Computed values

Formula, Symmetry, System, Method, Remark, Result
amorphous InGaZnO_x (In/Ga/Zn molar ratio 2/1/1), -, "O atom (of a hydroxyl; neighbours Zn at 2.00 Å (which has 5 O), In at 2.18 Å (6 O), In at 2.25 Å (6 O); H at 1.007 Å; 1.01 Å from the defect) at interstitial H (charge +1; as a hydroxyl; nearest metals Ga at 2.4 Å, In at 2.5 Å, Zn at 2.6 Å, In at 2.6 Å and Zn at 3.0 Å), convolved with a 1 eV broadening function, energies calibrated on the observed peak of ZnO", r²SCAN with half a core hole, not checked against measurements; a learned potential made the glass, maximum cross-section σ_max of the 1st of 2 O K-edge absorption peaks 1.41 Mb; absolute height of the 2nd of 2 peaks in the oxygen K-edge absorption spectrum 0.48 Mb
bare Pt(111), -, "ordered monolayer of C6H6O (R-OH → RO* + ½ H2, R = phenyl)", BEEF-vdW on rev-vdW-DF2 geometries, "not checked against measurements; a small difference, which magnifies errors", differential reaction energy per molecule from 3.75 to 4.28 molecules/nm² (negative = favorable) 1.5 eV; differential reaction energy per molecule from 4.28 to 5.00 molecules/nm² (negative = favorable) 1.4 eV
2H-aluminium nitride, -, "Ge-Zn pair (Ge_Al–Zn_Al), charge 0, atom: Zn with 4 N at 2.00 to 2.06 Å, part of the defect", HSE06 ΔSCF on r²SCAN geometries, "such values missed their lab check, which had only other elements", Zn 2p binding energy minus that of zinc substituting for aluminum in charge state -1 0.57 eV
clean m-HfO₂(001), -, "C atom (in C2H5O; bonded to 2 H, O and C) of reacted Si(OEt)4 (split into C6H15O3Si (on Hf and O) and C2H5O (on Hf)), θ = 0.95 nm⁻²", HSE06 ΔSCF on r²SCAN+rVV10 geometries, "its lab check passed, but had no case like this; the surface is metastable, as it has a lower form; other products may be lower", BE(C 1s) relative to E_vac of the surface prior to adsorption (single-line experimental calibration) 291.83 eV
a-GaZnO (Ga:Zn = 1:2), -, "O atom (of a hydroxyl; neighbours Ga at 2.02 Å (which has 4 O), Zn at 2.03 Å (4 O), Zn at 2.24 Å (5 O); H at 0.970 Å; 0.97 Å from the defect) at an O vacancy holding two H (charge +2; as one H on metal and a hydroxyl; the missing O was bonded to 1 Ga and 3 Zn; nearest metals Ga at 1.7 Å, Zn at 2.3 Å, Zn at 2.8 Å, Zn at 3.0 Å and Zn at 3.4 Å)", DFT (r2SCAN), "not checked against measurements; a learned potential made the glass; without the cell's charged background, about 0.2 eV higher per unit of positive charge; with the core hole its sign may differ", initial-state chemical shift of the O 1s binding energy from its mean in the defect-free film 1.57 eV; initial-state oxygen 1s core-electron binding energy minus that of the same atom without the defect 1.99 eV
BH₂OC(CH₃)(CHC(CH₃)(O))* → acac* + BH₂* on Mo(321), -, acac: acetylacetonate, RPBE//rev-vdW-DF2, "a lower, chelated state may have been missed", reaction barrier measured from the adsorbed reactant 0.50 eV
excess Ni atom in non-crystalline TiSi₂O₆, -, "cell average, taking the minimum-energy configuration from each cell", PBEsol on r²SCAN geometries, not checked against measurements; a learned potential made the glass; an electronic state is unsure, charge-state transition level (+/0) referenced to the VBM 1.91 eV
ferroelectric lithium metatantalate, "R3c, #161", substitutional Ce on the Ta site, hybrid DFT (HSE06), less sure for a partly filled d or f shell; the host's gap is unsure; not checked against measurements, charge-state transition level (3+/+) referenced to the VBM 1.16 eV; charge-state transition level (3+/+) under the CBM 4.27 eV; charge-state transition level (+/−) referenced to the VBM 1.24 eV; charge-state transition level (+/−) under the CBM 4.19 eV; charge-state transition level (−/2−) referenced to the VBM 4.14 eV; charge-state transition level (−/2−) under the CBM 1.29 eV
hydroxylated h-La₂O₃(0001) (10.0 OH nm⁻²), -, "band of the O-H stretch of OH bonded to three La (7 modes per cell), cell area 1.2 nm²", r²SCAN+rVV10, such values missed their lab check in r2SCAN+rVV10; one of several forms of this termination, harmonic wavenumber of the lowest mode in the band 3764 cm⁻¹; harmonic wavenumber of the highest mode in the band 3817 cm⁻¹; harmonic vibrational frequency for an electric field normal to the surface 3802 cm⁻¹; harmonic wavenumber ν̃ probed by an in-plane electric field 3785 cm⁻¹
gaseous MgH(NiPr2), -, name: (diisopropylamido)hydridomagnesium, G0W0@ωB97X-D3(BJ)//ωB97X-D3(BJ), -, "ionisation energy of occupied level 1, counted from the highest, degenerate levels grouped 7.6 eV"
m-zirconium(IV) oxide, -, "Ga-Nb pair (Ga_Zr–Nb_Zr), charge -1, spin 1/2, about C1 symmetry, nucleus: O with 3 Zr at 2.15 to 2.27 Å and 1 Nb at 2.19 Å, 2.19 Å from the atom with the most spin", hybrid DFT (HSE06), -, isotropic ¹⁷O HFCC 1.47 MHz; electron–nuclear dipolar coupling constant T for ¹⁷O (A∥ = A_iso + 2T) -3.85 MHz; ¹⁷O CQ -1.11 MHz; EFG asymmetry (Vxx − Vyy)/Vzz 0.12; N↑ − N↓ in the atom's Voronoi cell 0.036 electrons; p-orbital spin population in the atom's PAW sphere 0.008 electrons
the reaction Hf(N(CH3)2)3(Cp)* → Hf(cyclo[CCHCHCHCH])(N(CH3)2)3* + H* on Hf/N-terminated HfN(100), -, -, harmonic transition-state theory on rev-vdW-DF2, this method missed its lab check on barriers, "log10 of the forward rate constant in s⁻¹ at 200 °C 6.7; log10 of the forward rate constant in s⁻¹ at 300 °C 7.8; log10 of the forward rate constant in s⁻¹ at 400 °C 8.6; log10 γ at 300 °C, γ = reaction probability per gas-surface collision 0.0"
near-interface Ge dangling bond with three Ge back-bonds at Al₂O₃/Ge(001), -, "0.6 Å into the Ge from interface 2, the lower (001) face of Ge against Al2O3, total charge 0, reaction: Ge• + HCl → Ge-Cl + H", RPBE, one path at one site in one model; not checked against measurements, reaction energy ΔEr with non-interacting reactants and non-interacting products 2.62 eV
amorphous In-Ga-Zn oxide (In:Ga:Zn = 1:3:6), -, "Ga atom (bonded to 4 O; 3.61 Å from the defect) at interstitial H (charge +1; as a hydroxyl; nearest metals Ga at 2.5 Å, Zn at 2.6 Å, In at 3.0 Å, Zn at 3.0 Å and Zn at 3.1 Å)", DFT (r2SCAN), "not checked against measurements; a learned potential made the glass; without the cell's charged background, about 0.2 eV higher per unit of positive charge; with the core hole its sign may differ", initial-state chemical shift of the Ga 1s binding energy from its mean in the defect-free film 0.34 eV; initial-state gallium 1s core-electron binding energy minus that of the same atom without the defect 0.10 eV
the gas-phase dissociative electron attachment e⁻ + SbH2(NEt2) → SbH(NEt2) + H⁻, -, -, PBE0-D3(BJ)//ωB97X-D3(BJ), not checked against measurements, thermodynamic threshold (T = 0 K) 1.93 eV
rutile tin(IV) oxide, "P4₂/mnm, #136", "substitutional Ir on the Sn site, charge +1, spin 1, about D2h symmetry, nucleus: Sn with 6 O at 2.05 to 2.15 Å, 3.73 Å from the atom with the most spin, mean of 4 alike", hybrid DFT (HSE06), the isotropic part lacks core polarization, a_iso(¹¹⁹Sn) 5.11 MHz; anisotropic ¹¹⁹Sn hyperfine coupling constant b (A∥ = a + 2b) -1.85 MHz